Computed values

RPBE + a wind-force scattering model run on W [No. 229], impurity-diffusion jump of one cobalt atom into a neighboring tungsten vacancy, 2.74 Å jump with fractional vector 0.5, 0.5, 0.5 (remark: the same calculation in r2SCAN missed its lab check; the functionals differ widely; its sign is often wrong in transition metals) finished: wind effective valence times resistivity, K, with the current parallel to the atomic jump (negative sign for a wind force along the electron flow) = -126 micro-ohm cm
r2SCAN + a wind-force scattering model run on Mo [No. 229], impurity-diffusion jump of one copper atom into a neighboring molybdenum vacancy, 2.73 Å jump with fractional vector 0.5, 0.5, 0.5 (remark: this method missed its lab check; its sign is often wrong in transition metals) finished: wind effective valence times resistivity, K, with the current parallel to the atomic jump (negative sign for a wind force along the electron flow) = -46 micro-ohm cm
r2SCAN + a wind-force scattering model run on Al [No. 225], impurity-diffusion jump of one tin atom into a neighboring aluminum vacancy, 2.83 Å jump with fractional vector 0, 0.5, 0.5 (remark: this method missed its lab check) finished: wind effective valence times resistivity, K, with the current parallel to the atomic jump (negative sign for a wind force along the electron flow) = -174 micro-ohm cm
PBEsol + a wind-force scattering model run on LaSi2 [I41/amd], jump of one host La atom into a neighboring La vacancy, 4.07 Å jump with fractional vector 0, -0.5, 0.25 (remark: the same calculation in r2SCAN missed its lab check; its sign is often wrong in transition metals) finished: wind effective valence times resistivity, K, with the current parallel to the atomic jump (negative sign for a wind force along the electron flow) = -142 micro-ohm cm
RPBE + a wind-force scattering model run on Al4Ca [No. 139], hop of a host Al atom into an adjacent Al vacancy, 2.55 Å jump with fractional vector 0, 0, 0.23, from the 4e Al site to an equivalent one (remark: the same calculation in r2SCAN missed its lab check; the scattering model may not suit this case) finished: wind effective valence times resistivity, K, with the current parallel to the atomic jump (negative sign for a wind force along the electron flow) = -212 micro-ohm cm
r2SCAN + a wind-force scattering model run on Au [Fm-3m], jump of one solute Hf atom into a neighboring Au vacancy, 2.92 Å jump with fractional vector 0, 0.5, 0.5 (remark: this method missed its lab check; may depend on the cell's size) finished: wind effective valence times resistivity, K, with the current parallel to the atomic jump (negative sign for a wind force along the electron flow) = -244 micro-ohm cm